Calculated properties

## monoclinic Ge₄SSeTe₂ (Pm), freestanding sheet, 1 monolayer
r²SCAN results
CBM depth below vacuum: 3.74 eV

## Sb₂Te₃, Si incorporated on the Sb sublattice in a sheet, x_Si = 5.56%
HSE06 results
CBM depth below vacuum: 4.92 eV

## monoclinic HfZrO₄ (P2₁/m), (010)-oriented surface, 7.2 Å thick film
HSE06@PBE results
CBM depth below vacuum: 1.73 eV

## CdTe, (110)-oriented surface, 18.4 Å thick film
HSE06@PBE results
CBM depth below vacuum: 3.78 eV
expt.: CdTe (zinc blende, F-43m): electron affinity = 4.28 eV (300 K)

## ZnWO4 (P2/c), (001) surface, 7.5 Å film
HSE06@PBE results
CBM depth below vacuum: 4.18 eV

## monoclinic W₂S₃Se (Cm), freestanding sheet, 3-layer slab
r2SCAN+rVV10 results
remark: doubtful
CBM depth below vacuum: 4.93 eV

## trigonal Ga₂TeSe (P3m1), freestanding sheet, 3-layer slab
LDA results
remark: doubtful
CBM depth below vacuum: 4.82 eV

## wurtzite MgTe (P6₃mc), (101̄0)-oriented surface, 15.8 Å thick film
PBEsol results
CBM depth below vacuum: 3.47 eV

## α-SnO, freestanding sheet, 3-layer slab
rev-vdW-DF2 results
CBM depth below vacuum: 3.83 eV
expt.: SnO (P4/nmm): electron affinity = 3.8 eV (printed film about 4 nm thick, UPS)

## cubic SrF₂, (110)-oriented surface, 16.3 Å thick film
LDA results
CBM depth below vacuum: 1.15 eV

## monoclinic AgP₂ (P2₁/c), (001)-oriented surface, 10.7 Å thick film
PBE results
CBM depth below vacuum: 5.06 eV

## BaHCl, (100) film, about 9 Å thick, with Ca for the outermost Ba
PBE+D3 results
CBM depth below vacuum: 2.11 eV

## monoclinic Fe₂PAsSe₆ (Cm), freestanding sheet, 1 monolayer
optB88-vdW results
remark: doubtful
CBM depth below vacuum: 5.17 eV

## CuPt-ordered Ga₂PAs, (112̄0)-oriented surface, 7.8 Å thick film
LDA results
CBM depth below vacuum: 4.23 eV

## quartz (SiO₂) (P3₁21), (0001)-oriented surface, 7.3 Å thick film
PBE results
CBM depth below vacuum: 4.77 eV
expt.: SiO2 (amorphous): electron affinity = 0.9 eV (298 K)

## tetragonal CeNi₂GaAs (I4mm), (100)-oriented surface, 4.1 Å thick film
r²SCAN results
CBM depth below vacuum: 3.98 eV